DFT results

Formula	Case	Theory	Formed W-C bond length in the final state (FS) [Å]
α-cristobalite SiO2(101) with 4.9 single silanols per nm²	reaction O-WF5* + ZnEt2 → O-WEtF4* + ZnEtF (ligand swap with a co-reactant; following O-H* + WF6 → O-WF5* + HF; the grafted W is bonded to one O of the surface), 1.63 nm² cell	r2SCAN+rVV10	2.11